Calculated properties

When the neutral point defect V$_\text{Bi}$ in BiAgSrSe$_3$ in P2$_1$/m (24 atoms per supercell, pure elements as reference) is calculated with r²SCAN+D3(BJ)-ATM, the ΔE$_f$ is 3.5 eV. When the neutral point defect V$_\text{Ga}$ in GaCuCl$_2$I$_2$ in P1 (36 atoms per supercell, pure elements as reference) is calculated with PBEsol, the ΔE$_f$ is 3.5 eV.